r2SCAN+rVV10 predicts that the band of the antisymmetric Hf-O stretch of O bonded to three Hf (mixed with the skeletal bend at Hf bonded to three Cl and three O; the lower in wavenumber of 2 such; one mode per cell) at the reacting site before the step O-H* + O-HfCl3* → (O)2HfCl2* + HCl (earlier: HfCl4 binds at O-H and loses Cl as HCl; one surface proton had also moved) on hydroxylated monoclinic HfO2(001), with 7.6 bridging OH per nm² (1.1 nm² cell) (remark: less sure, as it couples to atoms that were held) has a portion of the band attributable to the stated motion of 32 %. r2SCAN+rVV10 predicts that the band of the wag of NH2 bonded to Hf and Si (mixed with the skeletal bend at Si bonded to four N; the lower in wavenumber of 2 such; one mode per cell) at the reacting site before the step N-H* + N-Hf(NH2)3* → (N)2Hf(NH2)2* + NH3 (earlier: HfCl4 binds at N-H and loses Cl as HCl, then NH3 replaces the grafted group's Cl with NH2, releasing HCl (three times)) on β-Si3N4(0001) with 6.0 NH2 and 6.0 NH per nm² (1.5 nm² cell) (remark: less sure, as it couples to atoms that were held) has a portion of the band attributable to the stated motion of 37 %.